Formula & System & Functional & Remark & Result \\
\hline
amorphous In-Ga-Zn oxide (In:Ga:Zn = 4:1:1) & O atom (bonded to 3 In; 3.24 Å from the defect) at an O vacancy (charge +2; the missing O was bonded to 3 In and 1 Ga; nearest metals In at 2.2 Å, In at 2.3 Å, In at 2.4 Å, Ga at 2.4 Å and In at 3.1 Å) & DFT (r2SCAN) & such values missed their lab check; a learned potential made the glass & quadrupole coupling C_Q of ¹⁷O 5.38 MHz; field-gradient asymmetry η 0.52 \\
N_O in a-InGaZnO4 (cooling rate 270 K/ps) & charge -1, as a nitride ion, with N bonded to Ga at 1.84 Å, Zn at 1.92 Å, Zn at 2.00 Å, In at 2.13 Å & DFT (r2SCAN) & a learned potential made the glass & highest harmonic wavenumber of the defect's atoms, with the host held 735 cm-1; Bader charge of that N -1.53 e \\